crystal; symmetry; system; method; calculated lowest direct bandgap [eV]
Hf2ZrTiO8; Imm2; -; optB88-vdW+U; 3.034
NaLiTeO4; I-4; -; SCAN0; 6.076
K2CdSiO4; I-4; -; r2SCAN+D3(BJ)-ATM; 3.797
HfZr4S3Se7; P3m1; +3% uniaxial strain along [11-20]; HSE06+D3(BJ); 1.462
Sr4SbPBr2; I-4m2; at a pressure of 4 GPa; GGA-PBEsol; 0.618
Mg2CdTeO6; R3; -; GGA-PBEsol; 2.099
B5Bi2As2Sb; R3m; -; B1WC; 1.276
NaCaInF6; P3; -; TASK; 7.115